DFT results

When substitutional Mg in Ge (at the measured lattice, charge -1, spin 1/2, about Cs symmetry, nucleus: Ge with 3 Ge at 2.42 Å and 1 Mg at 2.57 Å, with the most spin) is calculated with r²SCAN on HSE06 geometries (remark: not fully relaxed; probably depends on the cell's size; sensitive to the k-mesh; the isotropic part lacks core polarization), the ⁷³Ge isotropic HF parameter a is -17.8 MHz and the ⁷³Ge anisotropic hf coupling A_aniso (A∥ = A_iso + 2A_aniso) is -10.1 MHz.